| formula | system | functional | result |
|---|---|---|---|
| La/H co-substituted polar orthorhombic ZrO2, La at 6.25% of the cation sublattice and H at 3.12% of the anion sublattice | fully relaxed at zero stress, one Zr30La2O62H2 special quasirandom structure, uniform switching path that exchanges the polar and spacer layers | r2SCAN+rVV10 | volume per cation at the transition state 34.70 Å3; theoretical E_g (at the transition state) 4.38 eV |
| As-substituted zinc blende Al0.75Sc0.25N (2.08% of anion sites) | fully relaxed Al36Sc12N47As supercell, one special quasi-random structure | r2SCAN+rVV10 | cell volume normalised by the number of cation sites 23.00 Å3 |
| cation-deficient wurtzite Zn0.67Mg0.33O with 4.17% of cation sites vacant to compensate Ce on 4.17% of cation sites | fully relaxed, one Zn28Mg16Ce2O48 SQS, uniform switching through the layered hexagonal (P6_3/mmc) structure | r2SCAN+rVV10 | volume per cation at the transition state 22.77 Å3; saddle-point c/a ratio 1.311; theoretical E_g (at the transition state) 1.43 eV |
| layered hexagonal phase of GaN containing beryllium at 8.33% and germanium at 8.33% of the cation sites, constrained to stay flat | fully relaxed Ga40Be4Ge4N48 supercell, one special quasi-random structure | r2SCAN+rVV10 | cell volume normalised by the number of cation sites 21.72 Å3; c/a lattice parameter ratio 1.462 |